Calculated properties

1. interstitial H near the Al2O3/Al0.25Ga0.75N(0001) interface, 4.6 Å into the Al0.25Ga0.75N from interface 1, the Ga face, (0001), of Al0.25Ga0.75N against Al2O3, bonded to 1 N at charge +1, bonded to 1 Al + 2 Ga at charge -1, Fermi level at the VBM of Al0.25Ga0.75N, against H2 molecules: hybrid DFT (HSE06) (remark: one site in one model; the H stays a proton, with its electrons on the stack's own atoms; not checked against measurements) defect formation energy in charge state 0 2.86 eV
2. the reaction CCCC* → CCC* + C* on Si-terminated TaSi2(10-12): harmonic transition-state theory on RPBE//rev-vdW-DF2 (remark: the surface itself rearranges) 200 °C forward rate constant, log10(k/s⁻¹) -4.2, 300 °C forward rate constant, log10(k/s⁻¹) -1.1, 400 °C forward rate constant, log10(k/s⁻¹) 1.1
3. amorphous indium gallium zinc oxide with an atomic ratio of In:Ga:Zn = 2:1:3, Zn atom (bonded to 6 O at 1.98 to 2.38 Å), quenched sample no. 2, free of defects: r2SCAN with semicore states (remark: such values missed their lab check; a learned potential made the glass) ⁶⁷Zn C_Q 20.7 MHz
4. wurtzite AlN doped with 33.3% Ga on the cation sites, 0 GPa, one Al32Ga16N48 quasirandom supercell, lowest of the unconstrained ferroelectric switching paths found, 48 formula units: DFT (LDA) (remark: not checked against measurements) ferroelectric switching barrier 103.8 meV per formula unit
5. Mo2GaC MAX phase (space group P63/mmc), r2SCAN structure: PBEsol + Boltzmann transport with a constant relaxation time (remark: the same calculation in r2SCAN missed its lab check on Hall coefficients for a constant mean free path; the mean Hall coefficient's sign depends on the scattering that is assumed; so anisotropic that a polycrystal's value can lie far from the mean) ordinary RH at 295 K (H ∥ a, low-field limit, negative if electron-like) -0.574 ×10⁻¹⁰ m³/C, 295 K low-field ordinary Hall coefficient (B along c, electrons negative, holes positive) 0.729 ×10⁻¹⁰ m³/C, direction-averaged initial slope dρ_H/dB of the ordinary Hall resistivity at 295 K (negative if electron-like) -0.140 ×10⁻¹⁰ m³/C
6. initially bare amorphous InGaZnO4, after adsorbing 0.9 HBr per nm², 1.16 nm² cell: HSE06//r2SCAN+rVV10 (remark: one patch of a glass that a learned potential made) vacuum level shift relative to the unmodified surface, referenced to the electrostatic potential deep in the slab -0.12 eV
7. bare Ru(0001), ordered monolayer of the alkyne C6H10 (R-C≡CH → RCC* + ½ H2, R = butyl), 5.29 molecules per nm², 1 per cell: rev-vdW-DF2 (remark: this kind of calculation missed its lab check; such tilts were far too large) chain tilt with respect to the substrate normal 17 degrees
8. gas-phase reaction Zr(NMe2)3(NEt2) → ZrH(NMe2)3 + EtN=CHMe: PBE0-D3(BJ) magnitude of the imaginary vibrational frequency at the first-order saddle point 208 1/cm, breaking C-H bond length in the transition state 2.227 Å, breaking Zr-N bond length in the transition state 2.403 Å, transition-state Zr-H bond length (bond being formed) 1.951 Å
9. transition state of the gas-phase oxygen transfer Pt(CH3)2(cod) + N2O → PtO(CH3)2(cod) + N2, singlet path; cod: 1,5-cyclooctadiene: ωB97X-D3(BJ) magnitude of the imaginary vibrational frequency 669 1/cm, Σq_Hirshfeld (atoms of reactant 1) 0.21 e
10. CsCl-type ScAl(110) with one N adatom per surface cell, surface cell area 128 Å²: r2SCAN + Boltzmann transport (remark: this method missed its lab check on pure metals; the bare face reconstructs in this cell) surface diffuseness 1 − p (0 = fully specular) 0.182, resistivity size-effect coefficient per surface, Δρ × t, thick-film limit, average over current directions 6.87 μΩ cm nm, resistivity size-effect coefficient per surface, Δρ × t, thick-film limit, transport along [001] 7.45 μΩ cm nm, resistivity size-effect coefficient per surface, Δρ × t, thick-film limit, transport along [1-10] 6.31 μΩ cm nm, per-defect diffuse scattering cross section 18.0 Å², increase in ρt over the clean surface, normalized to 1 defect per nm² 6.80 μΩ cm nm
11. SiI_ads + H_ads -> HI_ads + Si_ads on NiSi2(111) (Si-terminated): harmonic transition-state theory on rev-vdW-DF2 (remark: this method missed its lab check on barriers) log10 k_fwd (s⁻¹ per site, unit coverages) at 200 °C 2.9, log10 k_fwd (s⁻¹ per site, unit coverages) at 300 °C 4.6, log10 k_fwd (s⁻¹ per site, unit coverages) at 400 °C 5.8, 300 °C reverse rate constant per site at unit coverages, log10(k/s⁻¹) 12.3
12. m-hafnium(IV) oxide, tungsten atom occupying a hafnium lattice site (W_Hf), charge 0, spin 1, about C1 symmetry, nucleus: Hf with 7 O at 2.04 to 2.25 Å, 3.4 Å from the atom with the most spin: hybrid DFT (HSE06) (remark: hardly checked against measurements for such a metal; the isotropic part lacks core polarization) ¹⁷⁷Hf principal hyperfine coupling constant (smallest in magnitude) 5.65 MHz, hafnium-177 hyperfine interaction tensor eigenvalue with the middle absolute value 5.97 MHz, largest-magnitude principal value of the ¹⁷⁷Hf hyperfine tensor 6.48 MHz
13. OSG (SiCOH) with a Si-CH2-Si to Si-O-Si ratio of 1:3 (Si32C16O48H32 cell), reaction Si-C + H2 → Si-H + H-C of one molecule with one Si-C bond, at one 1.87 Å bond picked for a low product, with the attacked Si bonded to 2 O and 2 C, and the leaving C to 2 H and 2 Si at angles of 107°, 111° and 116° to the bond, in the product: r2SCAN+rVV10 (remark: the glass is a bond-switching model) internuclear distance r between the attacked silicon and the leaving carbon 3.55 Å, interatomic distance from the attacked Si center to the attacking H of the reacting molecule 1.47 Å, r(attacking H···transferred H) 2.29 Å, d(C_leaving–H_transferred) 1.09 Å
14. polar orthorhombic (Pca21) Hf0.5Zr0.5O2 with Sc on 3.12% of the cation sites and Ta on 3.12% of the cation sites, stress-free, one quasi-random Hf15Zr15ScTaO64 cell, uniform polarization reversal with oxygen crossing the cation planes, through Pbcm: DFT (LDA) (remark: the same calculation in r2SCAN+rVV10 missed its lab check; real films switch at far lower fields) intrinsic coercive field for forward switching, from the steepest slope of the energy path 16.7 MV/cm, intrinsic coercive field from max. dE/dP along the path, backward switching 16.5 MV/cm
15. c-elemental silicon, substitutional nitrogen next to substitutional platinum (N_Si–Pt_Si), charge 0, spin 1/2, about C1 symmetry, nucleus: Si with 4 Si at 2.35 to 2.38 Å, 3.81 Å from the atom with the most spin: PBEsol on HSE06 geometries (remark: this charge is never the stable one; the isotropic part lacks core polarization) isotropic hyperfine constant a(²⁹Si) -31.4 MHz, A_dip(²⁹Si) (A∥ = A_iso + 2A_dip) -3.48 MHz
16. electron-induced breakup of a free Si2HCl5 molecule into structurally rearranged SiCl3SiHCl⁺, a neutral chlorine atom and 2 outgoing electrons, parent molecule: pentachlorodisilane: B2GP-PLYP-D3(BJ)//ωB97X-D3(BJ) (remark: not checked against measurements) thermochemical onset at 0 K 12.07 eV
17. Ir (space group Fm-3m), interstitial B, under 1 bar each of B2H6 and H2, if no compound forms: DFT (r2SCAN) (remark: this method missed its lab check on heats of solution; beyond the dilute limit, so only a formal value) base-10 logarithm of the solid solubility of boron at 400 °C in atoms per matrix atom -1.6, base-10 logarithm of the solid solubility of boron at 800 °C in atoms per matrix atom 1.0
18. beta-Si3N4 (space group P63/m), P on Si's site next to interstitial O, charge 0, spin 1/2, about Cs symmetry, nucleus: N with 2 Si at 1.72 Å, with the most spin: hybrid DFT (HSE06) nitrogen-14 hyperfine interaction tensor eigenvalue closest to zero -13.3 MHz, intermediate-magnitude principal value of the ¹⁴N hyperfine tensor -13.8 MHz, principal ¹⁴N hyperfine coupling constant of largest magnitude 98.7 MHz, part of the ¹⁴N hyperfine constant a_iso due to core-electron spin polarization -36.9 MHz
19. amorphous SiO2 surface with an OH density of 4.1 nm⁻², reaction [C4H12NSi]* + Mo(C6H6)2 → [C4H12NSi]Mo(C6H6)* + C6H6 at a full inhibitor layer of bis(dimethylamino)dimethylsilane (bound by SiMe2(NMe2)2 + H* → SiC4H12N* + C2H7N; 2.1 per nm²), 1.45 nm² supercell: HSE06-D3(BJ)//r2SCAN+rVV10 (remark: not checked against measurements; a structure isn't fully relaxed; from a constrained structure, not a true saddle; one patch of a glass that a learned potential made; the slab has a lower form) ΔE‡ relative to the separated reactants 1.20 eV
20. bare CoSi2(111), ending in a Si-Co-Si trilayer, Si atom (in C2H6ClSi; bonded to 2 C and Cl, and to Co of the surface) of reacted SiMe2Cl2 (split into C2H6ClSi (on Co) and Cl (on Co and Si)), coverage 0.91 per nm²: RPBE ΔSCF on r2SCAN+rVV10 geometries (remark: its lab check passed, but had no case like this; other products may be lower) Si 2p3/2 core-level binding energy (CLBE, Fermi-level reference, aligned to one measured peak) 99.98 eV, Si 2p3/2 relative binding energy (substrate line set to zero) 0.48 eV
21. gaseous Hf(OEt), name: ethoxohafnium: binary-encounter-Bethe (BEB) theory on Hartree-Fock orbitals with an ωB97M-V threshold (remark: not checked against measurements; its ionization threshold is unsure; Hartree-Fock's electronic state may differ from DFT's) peak electron-impact total ionization cross section (TICS) 12.9 Å², electron energy at the peak of the ionisation cross section 64 eV
22. wurtzite AlN co-doped with Li (4.17% of cation sites) and Hf (8.33% of cation sites), cell and ions relaxed to zero stress, one Al42Hf4Li2N48 SQS cell, single ferroelectric domain: DFT (LDA) (remark: the same calculation in r2SCAN+rVV10 missed its lab check) d33 9.9 pm/V, d31 -3.9 pm/V, d15 -3.3 pm/V, effective d33,f of a film clamped by its substrate, along c 6.72 pm/V
23. bare TiN(100) compared with a-Si3N4 terminated by 4.3 NH2 and 4.3 NH groups per nm², initial uptake of bis(ethylcyclopentadienyl)ruthenium after the inhibitor methanethiol (100 Pa; a layer with a one-molecule gap in each cell wherever it stays), P_prec = 10 Pa: transition-state theory on optB88-vdW//r2SCAN+rVV10 (no better than guessing on published processes) (remark: r2SCAN+rVV10 missed its lab check on sticking probabilities; first steps on ideal surfaces, not a film's selectivity; one patch of a glass that a learned potential made; the slab has a lower form; this approach missed its lab check on selectivity; uptake on Si3N4 is rough; uptake on TiN(100) is rough) orders of magnitude in uptake-rate ratio, TiN(100) over Si3N4, at 150 °C -5.3, orders of magnitude in uptake-rate ratio, TiN(100) over Si3N4, at 250 °C -4.2, orders of magnitude in uptake-rate ratio, TiN(100) over Si3N4, at 350 °C -3.4
24. ferroelectric o-phase (Pca21) Hf0.5Zr0.5O2 (111) layer between two grounded Ru (0001) contacts, 6 cation planes thick, ordered alloy, at -1% biaxial strain, hcp Ru strained to fit the film, abrupt single-domain model, polarization counted from cubic fluorite: RPBE on r2SCAN+rVV10 geometries (remark: the same calculation in HSE06 missed its lab check) electron Schottky barrier height with polarization pointing away from the interface 1.62 eV, electron Schottky barrier height with polarization pointing toward the interface 1.83 eV, hole barrier Φh at the interface with negative bound polarization charge 2.54 eV, φBp at the interface where P points from the film into the electrode 2.33 eV